r²SCAN predicts that Ba2Bi4C6Zr9 (R-3, No. 148) has a surface energy of the lowest termination of the easiest face of 0.18 J/m² and a work function of the lowest termination of the easiest face of 1.36 eV.